First-principles data

## β-Si3N4 (P63/m), B on Si's site, charge -1, no free-carrier scattering, averaged over directions
PBEsol (partly with r²SCAN force constants) + T-matrix and Boltzmann transport results
remark: the same calculation in r2SCAN missed its lab check on dopants that give free carriers; the defect's scattering is probably a little low; this method makes the pure crystal's conductivity far too high
lattice thermal conductivity at 300 K (1e17 defects/cm³): 163 W/(m K)
lattice thermal conductivity at 300 K (1e18 defects/cm³): 163 W/(m K)
lattice thermal conductivity at 300 K (1e19 defects/cm³): 159 W/(m K)
lattice thermal conductivity at 300 K (1e20 defects/cm³): 137 W/(m K)
lattice thermal conductivity at 300 K (1e21 defects/cm³): 78.6 W/(m K)

## RuOF4 + Al(CH3)3 → RuO(CH3)F3 + Al(CH3)2F (gas-phase ligand exchange)
transition-state theory with Eckart tunneling on ωB97M-V//ωB97X-D3(BJ) (ωB97X-V for some structures) results
remark: not checked against measurements; overstated, as the saddle lies below the reactants
log10 of the reaction probability per collision (100 °C, high-pressure limit): -2.2
log10 of the reaction probability per collision (200 °C, high-pressure limit): -2.9
log10 of the reaction probability per collision (300 °C, high-pressure limit): -3.3
log10 of the reaction probability per collision (400 °C, high-pressure limit): -3.5

## neutral Lu atom interacting with a neutral Pt atom in vacuum, zero of energy at infinitely separated atoms, lowest electronic state obtained
scalar-relativistic ωB97M-V results
remark: not checked against measurements; lacks spin-orbit coupling, which matters here
interaction energy (1.1 Å apart): 167.6 eV
interaction energy (1.2 Å apart): 102.3 eV
interaction energy (1.3 Å apart): 62.21 eV
interaction energy (1.4 Å apart): 37.10 eV
interaction energy (1.5 Å apart): 21.31 eV
interaction energy (1.6 Å apart): 11.31 eV

## neutral Si atom interacting with a neutral Cl atom in vacuum, b = 0 trajectory on the lowest electronic state found, as a function of relative translational energy
scalar-relativistic PBE0 results
remark: not checked against measurements
distance of closest approach (at 1 eV): 1.544 Å
distance of closest approach (at 3 eV): 1.489 Å
distance of closest approach (at 10 eV): 1.363 Å
distance of closest approach (at 30 eV): 1.179 Å
distance of closest approach (at 100 eV): 0.904 Å
distance of closest approach (at 300 eV): 0.636 Å

## cleavage of the Si–Cl bond in SiCl(OH)2-Cl by aqueous HF, 3 additional explicit water molecules, 1 M etchant, associative mechanism
ωB97M-V/C-PCM//B3LYP-D4 results
remark: this method missed its lab check; the change with temperature is unreliable
log10 of the Eyring rate per bond in s⁻¹ (80 °C, 1 mol/L of etchant): 4.2

## H-terminated Si(100)-(2×1) with one H per dimer atom, reaction Si-H* + AlMe2(OiPr) → Si-Me* + AlHMe(OiPr) (ligand's swap with surface hydrogen), A_cell = 1.18 nm²
r²SCAN+rVV10 results
remark: not checked against measurements
activation barrier (from the adsorbed state): 1.02 eV
transition-state energy (relative to the separated reactants): 0.47 eV
reverse barrier (from the adsorbed products): 0.81 eV
overall barrier (largest rise from any state to a later one, desorption included): 1.02 eV

## bare W(110), acetic acid adsorbed, 1.13 nm² cell
r²SCAN+rVV10 results
remark: the adsorbed molecule has a nearly broken bond
shortest distance from the molecule's C to the surface's W: 2.20 Å
shortest distance from the molecule's O to the surface's W: 2.11 Å
elongation of the molecule's most stretched C-O bond on adsorption: 21 %
net Bader charge of the adsorbed molecule: -1.06 e

## Ni-Al compound NiAl (Pm-3m, #221), Ge substituting for Al at the (110) antiphase boundary, shift vector 1/2[1-11], laterally offset from the ideal fault structure
RPBE on r²SCAN geometries results
remark: not checked against measurements
segregation energy (on the site nearest the fault plane, negative if bound): -0.299 eV